First-principles data

At the ωB97X-D3(BJ) level, gaseous MgI2⁺ (doublet, cation of: magnesium diiodide) shows a Mg-I distance (center to ligand) of 2.542 Å and a I-Mg-I angle of 82 degrees.